DFT results

Formula; Symmetry; System; Theory; sum of C atomic spin populations [electrons]; sum of Cl atomic spin populations [electrons]; sum of Si atomic spin populations [electrons]; sum of Ti atomic spin populations [electrons]
4H-carborundum; P6_3mc; Ti–Cl complex (Ti_Si–Cl_C), 4H, Q = -1, total spin S = 1, k-site C and k-site Si, approximate Cs site symmetry; r²SCAN on HSE06 geometries; 0.32; 0.08; 0.41; 1.19